r²SCAN+U predicts that Mg₃₀O₃₂SnV (P4/mmm) has a depth of the opposite-spin VBM below the overall VBM of 0.10 eV and an onset of opposite-spin states above the bottom of the conduction band of 0.05 eV.